Crystal & Functional & Remark & Result \\
\hline
Pnnm CuSe2(001) on Cc Cu2SnS3(010) & r2SCAN+rVV10 & this method failed a lab check: work of separation & ideal work of separation 0.72 J m-2 \\
β-YSF(0001) covered by cubic TiW(111) [bcc (111)] & r2SCAN+rVV10 & this method failed a lab check: work of separation & ideal work of separation 1.79 J m-2 \\
cubic TiNiSn(100) covered by tetragonal K$_{2}$HgO$_{2}$(001) & r2SCAN+rVV10 & - & ideal work of separation 0.67 J m-2; shortest distance across the interface 1.89 Å; potential step due to the interface dipole -3.20 eV \\
monoclinic BiS$_{2}$(10$\bar{1}$) covered by wurtzite-stannite Cu$_{2}$MgSiSe$_{4}$(010) & r2SCAN+rVV10 & - & ideal work of separation 0.60 J m-2; shortest distance across the interface 2.24 Å; potential step due to the interface dipole 0.03 eV \\
Ta-terminated tungsten carbide-type TaN(0001) with a Mg(0001) overlayer & r2SCAN+rVV10 & this method failed its lab check & ideal work of separation 2.82 J m-2; effective work of adhesion min(W$_{sep}$, 2γ_metal) 1.33 J m-2; wetting angle 0 ° \\
tetragonal AlInAs$_{2}$(100) [zincblende (110)] covered by tetragonal AlGaAs$_{2}$(100) [zincblende (110)] & r2SCAN+rVV10 & - & work of separation W$_{sep}$ 1.89 J m-2; minimum film–substrate interatomic distance 2.46 Å; interface dipole barrier -0.04 eV \\
tetragonal ZnSnAs$_{2}$(110) covered by tetragonal InGaAs$_{2}$(112) [zincblende (110)], lattice match 2 & r2SCAN+rVV10 & - & work of separation W$_{sep}$ 1.53 J m-2; minimum film–substrate interatomic distance 2.44 Å; interface dipole barrier -0.08 eV \\
orthorhombic Sr$_{2}$PdO$_{3}$(001) covered by tetragonal HfO$_{2}$(101) & r2SCAN+rVV10 & - & ideal work of separation 1.25 J m-2; shortest distance across the interface 1.99 Å; potential step due to the interface dipole 2.34 eV \\
trigonal La$_{2}$O$_{3}$(01$\bar{1}$1) covered by tetragonal LuVO$_{4}$(100) & r2SCAN+rVV10 & - & ideal work of separation 0.87 J m-2; shortest distance across the interface 2.10 Å; potential step due to the interface dipole 1.06 eV \\
Ni$_{2}$B(101) with a Cu(001) overlayer & r2SCAN+rVV10 & - & ideal work of separation 3.89 J m-2; effective work of adhesion min(W$_{sep}$, 2γ_metal) 3.89 J m-2; wetting angle 23 °; interfacial distance 1.70 Å \\
PbWO$_{4}$(101) with an Os(0001) overlayer & r2SCAN+rVV10 & this method failed a lab check: a work of adhesion's change between two substrates & ideal work of separation 0.84 J m-2; effective work of adhesion min(W$_{sep}$, 2γ_metal) 0.84 J m-2; wetting angle 140 ° \\
F-43m GaAs(110) on P4/nmm CaHCl(001) & r2SCAN+rVV10 & - & ideal work of separation 0.25 J m-2; shortest distance across the interface 3.22 Å; potential step due to the interface dipole -0.10 eV \\
hexagonal Hf(0001) covered by hexagonal MnAs(10$\bar{1}$1) & r2SCAN+rVV10 & - & ideal work of separation 3.42 J m-2; shortest distance across the interface 2.56 Å; work function difference (MnAs minus Hf) 0.27 eV \\
OsB$_{2}$(110) with an Ag(001) overlayer & r2SCAN+rVV10 & - & ideal work of separation 2.47 J m-2; effective work of adhesion min(W$_{sep}$, 2γ_metal) 2.47 J m-2; wetting angle 25 °; interfacial distance 2.04 Å \\
orthorhombic AlInN$_{2}$(100) [wurtzite (11-20)] covered by half-Heusler VFeSb(110) & r2SCAN+rVV10 & - & ideal work of separation 2.31 J m-2; shortest distance across the interface 1.94 Å; potential step due to the interface dipole 0.02 eV \\
pyrochlore Lu$_{2}$Sn$_{2}$O$_{7}$(110) covered by monoclinic InNbO$_{4}$(110) & r2SCAN+rVV10 & - & ideal work of separation 1.38 J m-2; shortest distance across the interface 2.03 Å; potential step due to the interface dipole 0.93 eV \\